DFT results

compound; case; method; remark; out-of-plane polar off-centering of cations relative to anions in cation plane 1 [Å]; out-of-plane polar off-centering of cations relative to anions in cation plane 2 [Å]; out-of-plane polar off-centering of cations relative to anions in cation plane 3 [Å]; out-of-plane polar off-centering of cations relative to anions in cation plane 4 [Å]; out-of-plane polar off-centering of cations relative to anions in cation plane 5 [Å]; out-of-plane polar off-centering of cations relative to anions in cation plane 6 [Å]
shorted metal/Al₀.₆₇Sc₀.₃₃N/metal structure ((0001)-oriented wurtzite film, Ru(0001) electrodes); 8 cation planes thick, ordered alloy with zigzag chains of the rarer cation, hcp Ru strained to fit the film, abrupt single-domain model, with 1/3 N removed for each outermost cation at its top interface, polarized toward the top interface, planes counted from the interface that the polarization points away from; r²SCAN+rVV10; not checked against measurements; 0.48; 0.48; 0.49; 0.49; 0.49; 0.49
ferroelectric orthorhombic (Pca2_1) Hf₀.₅Zr₀.₅O₂(111) sandwiched between short-circuited Pt(111) electrodes; 6 cation planes thick, ordered alloy, fcc Pt strained to fit the film, abrupt single-domain model, polarization counted from cubic fluorite, with Ta in place of all the outermost cations and 1/2 O added for each outermost cation at its top interface, polarized toward the top interface, planes counted from the interface that the polarization points away from; r²SCAN+rVV10; "not checked against measurements; an electrode reconstructed"; 0.10; 0.15; 0.14; 0.14; 0.13; 0.37
short-circuited Pt(111)/wurtzite AlN(0001)/Pt(111) capacitor; 8 cation planes thick, fcc Pt strained to fit the film, abrupt single-domain model, with 1/3 H added for each outermost cation at its top interface, polarized away from the top interface, planes counted from the interface that the polarization points away from; r²SCAN+rVV10; "not checked against measurements; an electrode reconstructed"; 0.52; 0.59; 0.59; 0.59; 0.59; 0.59